Computed values

According to PBEsol, CaRhO3 in Cmcm has a total magnetic moment per atom of 0.19 μB/atom. At the r2SCAN level, MoRuIrO6 in P-3m1 (P-3m1 order with 0% unlike pairs) shows a total magnetic moment per atom of 0.21 μB/atom. At the r2SCAN level, HfNbMn3Ge4 in Fmm2 shows a total magnetic moment per atom of 0.70 μB/atom. At the PBEsol+U level, PuF3 in P63/mmc (+2.4% uniaxial strain along [11-20]) shows a total magnetic moment per atom of 1.25 μB/atom. At the WC level, NiVO4 in P2/c (at 3 GPa) shows a total magnetic moment per atom of 0.17 μB/atom. According to PBEsol+SOC, AlCoNiCu in Pmmm has a total magnetic moment per atom of 0.18 μB/atom. At the PBEsol level, Fe2RhCo2NiGa2 in P-4m2 shows a total magnetic moment per atom of 1.14 μB/atom. At the PBEsol+SOC level, Ce2NOCl in P3m1 shows a total magnetic moment per atom of 0.38 μB/atom.